compound  space group  system  theory  work function [eV]
Ti3C2N  Immm  (010) surface plane, thickness t = 10.6 Å  DFT-r2SCAN  3.7
Sc2TiRu3Si3  Amm2  (010) surface plane, thickness t = 17.4 Å  rev-vdW-DF2  4.0